DFT results

formula  case  functional  remark  outward kinetic energy left to the fragment of 1 Ru and 1 Cl once it has escaped (estimated after a recoil of 9.321 eV) [eV]  outward kinetic energy left to the fragment of 1 Ru and 1 Cl once it has escaped (estimated after a recoil of 12.16 eV) [eV]
Cl/Ru(0001) at a coverage of 5.3 atoms/nm²  recoil ejection of RuCl from the surface, kick along the outward normal to the group fragment of 1 Ru and 1 Cl as a whole with ligands that it shared with its neighbours, which has 9 Ru-Ru and 2 Cl-Ru bonds to the surface and whose Ru lies 1.96 Å below the highest atom, 0.76 nm² cell at 0 K  r²SCAN molecular dynamics  not checked against measurements  0.25  3.31